chromium titanium tantalum oxide (CrTiTaO6) (P42nm, no. 102) was studied in r²SCAN+U, where its magnetic moment equals 0.00 μB per atom.
zinc-blende BeSe (F-43m) was studied in r2SCAN meta-GGA, where its magnetic moment equals 0.00 μB per atom.